Computed values

At the G0W0@r²SCAN, with the vacuum from r²SCAN level, the (100) surface of Sr2GaSbO6 (I4/m) shows an ionization energy (G0W0) of 8.38 eV and an EA (G0W0) of 4.54 eV.